{"compound": "amorphous oxide of In and Ga in the atomic ratio 1:5", "system": "O atom (bonded to 1 In and 2 Ga at 1.91 to 2.16 Å), defect-free, quenched sample 8", "method": "r2SCAN meta-GGA", "remark": "such values missed their lab check; a learned potential made the glass", "electric quadrupole coupling constant C_Q of the O-17 nucleus [MHz]": 5.33, "η (EFG)": 0.36}
{"compound": "amorphous oxide of In and Zn in the atomic ratio 1:3", "system": "In atom (bonded to 5 O; 3.42 Å from the defect) at an O vacancy (charge +2; the missing O was bonded to 2 In and 2 Zn; nearest metals Zn at 2.1 Å, Zn at 2.5 Å, In at 2.5 Å, Zn at 2.9 Å and In at 2.9 Å)", "method": "r2SCAN meta-GGA", "remark": "such values missed their lab check, which had only other elements; a learned potential made the glass; includes a lasting rearrangement of the glass; the sign means little, as η is near 1", "¹¹⁵In quadrupolar coupling constant C_Q [MHz]": 217, "η (EFG)": 0.93}
{"compound": "dissociation of adsorbed SiH₂Cl₂ into adsorbed SiHCl₂ and adsorbed H on the Si-terminated (011) surface of IrSi (b < a < c setting) precovered with 10.2 F per nm²", "system": "1.57 nm² cell", "method": "RPBE//rev-vdW-DF2", "remark": "the layer has a lower arrangement that the search missed; the surface itself rearranges; counts from the reactant's rearranged layer; the search may have missed a lower arrangement of the layer; may include a further rebuilding of the surface", "TS energy vs. gas-phase reactant [eV]": 1.56}
{"compound": "amorphous InGaZnO_x (In/Ga/Zn molar ratio 2/1/2)", "system": "O atom (bonded to 1 In, 1 Ga and 2 Zn; 2.79 Å from the defect) at interstitial H (charge -1; as H on metal; nearest metals In at 1.8 Å, In at 2.0 Å, Zn at 2.4 Å, Zn at 2.7 Å and In at 3.2 Å)", "method": "HSE06 on r2SCAN geometries", "remark": "such values missed their lab check; a learned potential made the glass; usually not the lowest form at this charge", "electric quadrupole coupling constant C_Q of the O-17 nucleus [MHz]": -2.04}
{"compound": "Al₂O₃-covered In₀.₅Ga₀.₅As(110)", "system": "As atom (bonded to 2 Ga at 2.42 to 2.54 Å, 1 Al at 2.51 Å and 1 In at 2.62 Å; 1.5 Å from the defect's centre; 0.7 Å into the In0.5Ga0.5As from the interface) at an As dangling bond (backed by two Ga and one In) with added F (charge -2; 0.7 Å into the amorphous Al2O3 from the interface) in a stack", "method": "HSE06 ΔSCF", "remark": "atoms' shifts narrowly missed their lab check; one small model of the interface; the alloy is an ordered stand-in; the passivant doesn't stay bonded at the defect; the defect has rebonded away from its first site", "As 3d core-level shift (CLS) from the mean binding energy inside the In₀.₅Ga₀.₅As in the absence of the defect [eV]": -0.58}
{"compound": "α-quartz GeO₂", "system": "Ge monovacancy, net spin 1 μB at charge -3 and 0 μB at charge -4", "method": "r2SCAN meta-GGA", "remark": "one charge is never the lowest (negative U); an unsure charge correction; such values missed their lab check", "relaxation energy in charge state -4, from the equilibrium geometry of charge state -3 [eV]": 1.39}
{"compound": "uncovered (111) face of copper", "system": "B atom (in BH2; bonded to 2 H, and to 3 Cu of the surface) of the adsorbed product of the step BH3 → BH2* + H*, coverage 1.14 per nm²", "method": "RPBE ΔSCF on r2SCAN+rVV10 geometries", "remark": "not checked against measurements; the product may have lower forms", "XPS chemical shift of B 1s vs. B bonded to 3 H in BH₃(g) (adsorbate-free surface work function added) [eV]": -5.28}
{"compound": "2H-MoS2 (P63/mmc) with Ge on 2.08% of the S sites (7.7×10²⁰ cm⁻³)", "system": "bulk layered crystal, periodic array of neutral dopants, at the undoped r2SCAN+rVV10 lattice, no spin-orbit coupling", "method": "TASK on r2SCAN+rVV10 geometries", "remark": "not checked against measurements; the valence band edge is ill-defined", "Ev(doped) − Ev(undoped) for the lowest sublevel of the split edge [eV]": -0.227, "spectral weight in the lowest-energy level arising from valence band edge splitting [%]": 43, "ΔE on doping of the 2nd-lowest split VBM level [eV]": 0.330, "spectral weight carried by the second-lowest component of the split valence band maximum [%]": 54}
{"compound": "SiH₂CH₃* → SiHCH₃* + H* on the Ni/Si-terminated NiSi(010) surface (lattice parameters b < a < c)", "method": "optB88-vdW//rev-vdW-DF2", "remark": "the same calculation in rev-vdW-DF2 missed its lab check; a bond is so stretched that an adsorbate may be little more than its pieces; the path may not begin at the reactant's pose; no saddle, as the path falls straight to the products", "energy barrier of the proposed pathway from the adsorbed reactant [eV]": 0.07}
{"compound": "two-step thermal ALD of Ru on Ru(10-15) with a (DMPD)(EtCp)Ru half-cycle followed by the N₂H₄ half-cycle", "system": "doses: 10 Pa for 2 s then 100 Pa for 10 s, with 5 s purges, dmpd: 2,4-dimethylpentadienyl", "method": "a mean-field microkinetic model on RPBE//rev-vdW-DF2 (worse than guessing on published processes)", "remark": "this model missed its lab check; every site acts as a step edge in the model; the precursor already loosens a ligand as it lands; the model has no sink for the precursor's carbon, so any that stays limits growth; no growth of Ru, with solid C favoured; that may be false, as this functional puts deposition too far uphill", "net GPC (Ru, 100 °C) [atoms/nm²]": 0.00, "net GPC (Ru, 200 °C) [atoms/nm²]": 0.00, "net GPC (Ru, 300 °C) [atoms/nm²]": 0.00}
{"compound": "regular Zn-O bond near the interface of amorphous Al₂O₃ on ZnO(11-20)", "system": "0.1 Å into the ZnO from interface 1, total charge 0, reaction: Zn-O + H2 → Zn-H + H-O", "method": "HISS", "remark": "one path at one site in one model; the reactants have a lower arrangement; not checked against measurements", "forward energy barrier [eV]": 0.16, "energy of the final state relative to the initial state [eV]": -0.22}
{"compound": "zinc-blende GaAs", "space_group": "F-43m", "system": "O on As's site next to Sn on Ga's site, charge +1, spin 1/2, about C3v symmetry, nucleus: Ga with 1 O at 2.03 Å and 3 As at 2.44 to 2.51 Å, 3.82 Å from the atom with the most spin, mean of 3 alike", "method": "PBEsol on HSE06 geometries", "remark": "this charge is never the stable one", "spin density integrated over the atom's Voronoi cell [electrons]": 0.013}
{"compound": "amorphous SiO₂ containing one OH for every six silicon atoms (simulated as Si₃₆O₇₅H₆)", "system": "reaction Si-OH + CH3OH → Si-OCH3 + H2O of one molecule with one Si-OH bond, at one 1.62 Å bond picked for a low product, with the attacked Si bonded to 4 O, and the leaving O to 1 H and 1 Si at an angle of 115° to the bond, in the product", "method": "r2SCAN+rVV10", "remark": "the glass is a bond-switching model", "separation between the Si under attack and the incoming molecule's O [angstrom]": 1.62}
{"compound": "an As vacancy near the interface of pseudomorphic In0.5Ga0.5As on InP(001)", "system": "6.6 Å into the In0.5Ga0.5As from interface 1, at a site bonded to 2 Ga + 2 In", "method": "HSE06 hybrid DFT", "remark": "one site in one model; a metastable level; this method missed its lab check", "thermodynamic charge transition level ε(+3/+2) referenced to the In₀.₅Ga₀.₅As valence band maximum [eV]": 0.03, "conduction band minimum of In₀.₅Ga₀.₅As minus the (+3/+2) charge transition level [eV]": 0.48, "thermodynamic charge transition level ε(+3/+2) referenced to the InP valence band maximum [eV]": 0.50, "conduction band minimum of InP minus the (+3/+2) charge transition level [eV]": 0.82}
{"compound": "TiN(001)/monoclinic ZrO₂(010)/TiN(001) capacitor with excess oxygen (5.5 atoms/nm²)", "system": "O atom (bonded to 1 C at 1.30 Å, 1 Ti at 2.08 Å and 1 Zr at 2.18 Å; bonded to the added C; 1.7 Å into the monoclinic ZrO2(010) from the electrode's outer plane) at interstitial C (1.3 Å outside the electrode's outer plane) in a stack", "method": "LAK ΔSCF on r2SCAN geometries", "remark": "atoms' shifts narrowly missed their lab check; one small model of the interface; the shift's zero is unsure by a few tenths of an eV", "O 1s CLS vs. the average BE 3–5.5 Å from the metal in defect-free m-ZrO₂(010) [eV]": 2.20}
{"compound": "aqueous conversion of [Au(C3H3O4)(H2O)3]²⁺ (square planar, singlet, ligand bound by 1 carboxyl O, protonated at carboxyl O) to [Au(C3H4O4)(OH)(H2O)2]²⁺ (square planar, singlet, ligand bound by 1 carboxyl O, protonated at carboxyl O ×2)", "system": "balanced by liquid water; ligand, in any protonation state: malonate", "method": "LC-ωPBE-D3(BJ)/SMD//B3LYP-D4 with no outer waters", "remark": "not checked against measurements", "ΔG⦵ at 25 °C [kJ mol⁻¹]": 11.6}
{"compound": "aqueous cleavage of the Si-Si bond of Si(OH)3-SiH2PH2 (a cluster model of phosphorus-doped silicon) by F⁻", "system": "3 further explicit waters, etchant at 1 mol/L, associative path", "method": "B3LYP-D4/C-PCM", "remark": "this method missed its lab check", "Gibbs energy change at 25 °C on going from the structure at the foot of the ωB97M-V barrier to the one at its top [kJ mol⁻¹]": 68.0}
{"compound": "bare rutile SnO2(110)", "system": "ligand transfer O* + COCl2 → O-COCl* + Cl*, which hands Cl to a top Sn atom (originally bonded to 5 O), 1.29 nm² cell", "method": "transition-state theory on r2SCAN+rVV10", "remark": "not checked against measurements; sensitive to the slab's thickness", "log10 of the first-order rate constant for the step from the initial state, in s⁻¹, at 150 °C": 10.2, "log10 of the first-order rate constant for the step from the initial state, in s⁻¹, at 250 °C": 10.5, "log10 of the first-order rate constant for the step from the initial state, in s⁻¹, at 350 °C": 10.7}
{"compound": "formation of CHOH* and O* from HCOOH* on the Ir(111) slab with EtCp preadsorbed at a surface density of 1.2 nm⁻²", "system": "1.61 nm² cell", "method": "harmonic transition-state theory on RPBE//rev-vdW-DF2", "remark": "the reactant is unbound in this method, so this means little", "decadic logarithm of the forward rate coefficient in s⁻¹ at 200 °C": 1.9, "decadic logarithm of the forward rate coefficient in s⁻¹ at 300 °C": 3.6, "decadic logarithm of the forward rate coefficient in s⁻¹ at 400 °C": 4.9}
{"compound": "WO₃ with an amorphous structure", "system": "reaction W-O + H2 → W-H + H-O of one molecule with one W-O bond, at one 1.83 Å bond picked as typical, with the attacked W bonded to 6 O, and the leaving O to 2 W at an angle of 112° to the bond", "method": "PBE0-D3(BJ) on r2SCAN+rVV10 geometries", "remark": "a learned potential made the glass; its cells are open ones, with large voids; reducing the cations instead may be far more favourable; the attacked bond doesn't fully break", "calculated Γ-point band gap of the cell at the transition state [eV]": 3.45, "calculated band gap Eg of the simulation cell (Γ point, product) [eV]": 3.18}
{"compound": "Cl migration toward the Si/Ti-terminated (0001) face of Ti₅Si₃ from just beneath it", "system": "2.1 Cl atoms/nm², from its most stable site 2.15 to 4.3 Å deep to that up to 2.15 Å deep", "method": "BEEF-vdW on rescaled rev-vdW-DF2 geometries", "remark": "not checked against measurements", "overall barrier height excluding zero-point energy [eV]": 3.20}
{"compound": "wurtzite ZnO", "space_group": "P6₃mc, #186", "system": "As-for-O substitution, net spin 0 μB at charge +3 and 1 μB at charge +2", "method": "r2SCAN meta-GGA", "remark": "it has rearranged away from the named sites; the same atoms are lower as another defect; one charge is never the lowest (negative U); this method missed its lab check", "(2+/3+) charge transition level above the VBM [eV]": 0.21, "(2+/3+) charge transition level below the CBM [eV]": 1.05}
{"compound": "diamond-cubic Ge", "space_group": "Fd-3m", "system": "Ga on Ge's site next to N on Ge's site, in its lowest form at each charge", "method": "HSE06 hybrid DFT", "minimum eigenvalue of the elastic dipole tensor P(q = -2), electron chemical potential at the VBM (positive for a defect that expands the host) [eV]": -14.4, "middle principal elastic dipole moment at charge -2, Fermi level at VBM (sign convention: positive expands the crystal) [eV]": -14.2, "highest elastic dipole principal value for the defect with charge -2, Fermi level at the top of the valence band (expansion positive) [eV]": 5.0}
{"compound": "fluorinated α-Al₂O₃(1-102), F(terminal) 8.2 nm⁻² and F(bridging) 8.2 nm⁻²", "system": "surface F atom (bonded to 2 Al; 0.1 Å below the adsorbate-free surface's top heavy atom) beside reacted HfCl4 (split into Cl3Hf (on F) and Cl (on Al)), coverage 0.82 per nm²", "method": "HSE06 ΔSCF on r2SCAN+rVV10 geometries", "remark": "its lab check passed, but had no case like this; the surface is metastable, as it has a lower form; other products may be lower", "BE(F 1s) relative to E_vac of the surface prior to adsorption (single-line experimental calibration) [eV]": 696.63}